Task: estimate the rigid-ion Morse (force field) result for calcium zinc oxide (Ca<sub>5</sub>ZnO<sub>6</sub>) (space group C2/m) (remark: without LO-TO splitting).
Answer: highest zone-center phonon 594 cm⁻¹